Computed values

compound & space group & theory & remark & E_mix (ref. NaLi₂AcP₂ and NaLi₂ScP₂, both P-3m1) [meV/atom] \\
\hline
Na2Li4AcScP4 & C2/m & vdW-DF-cx & doubtful: it includes the strain energy of another functional's geometry & 50.80 \\